Simulation summary

SevenNet-0 (machine-learned potential) run on Sc₂HfO₅ (C2/c, monoclinic) finished: bulk modulus B = 159 GPa
PBEsol run on Nb3Mo3Al2 (R32), on the lattice of W3Mo3Al2 finished: electron-phonon resistivity at 300 K = 74 micro-ohm cm
r2SCAN run on LiCuGa2S4 (I-42m) finished: average volume per atom = 19 Å^3/atom
r2SCAN run on Mg2Pb2PAs3 (C2) finished: density ρ = 5.234 g/cm³, average distance from each atom to its closest neighbor = 2.596 Å, cell parameter a = 13.63 Å, lattice parameter b = 6.135 Å, unit-cell edge length c = 6.084 Å, conventional-cell β = 116.3 deg
PBEsol run on SnNb2O6 (C2/c), -3% biaxial strain in the (001) plane (remark: without LO-TO splitting) finished: highest optical phonon frequency at Γ = 896 cm^-1
PBEsol+DMFT run on HfTiVN₃ (P3m1, trigonal) finished: largest screened d-shell local moment in the paramagnetic phase = 1.596 μB, maximum instantaneous local moment of a d shell = 2.259 μB, ratio of the quasiparticle effective mass to the band mass = 3.436
HSE06 run on Hf₂TiS₃Se₃ (R3, rhombohedral) finished: calculated Eg (direct) = 1.567 eV
PET-OMat-S (machine-learned potential) run on Sr4PtPd (C2/m), on the lattice of Ba4PtPd finished: lowest zone-center optical phonon frequency (negative if imaginary) = 31.19 cm^-1
r2SCAN run on BaCoS₂O₈ (C2/m, monoclinic) (remark: doubtful) finished: mh* (harmonic average over directions) = 6.896 mₑ
PET-OMat-S (machine-learned potential) run on Ge₅SSe₂Te₂ (R3̄m, rhombohedral) finished: modulus of rigidity (Hill average) = 28.13 GPa, isotropic Young's modulus in the Voigt–Reuss–Hill (VRH) scheme = 71.20 GPa, single-crystal elastic constant C11 = 83.03 GPa, single-crystal elastic constant C12 = 32.70 GPa, single-crystal elastic constant C13 = 37.39 GPa, single-crystal elastic constant C33 = 74.91 GPa
PBEsol run on Ba₂GaSbO₆ (Fm3̄m, cubic) finished: enthalpy of formation = -2.3 eV/atom
HSEsol run on B33 NiTi, biaxially strained by -0.5% in the (001) plane finished: DOS near EF (about ±0.2 eV) = 0.247 states/eV per atom, average vF = 4.121 10⁵ m/s, strain-induced change in total energy = 0.340 meV atom⁻¹, average of the two in-plane principal stresses (tension taken as positive) = -1.114 GPa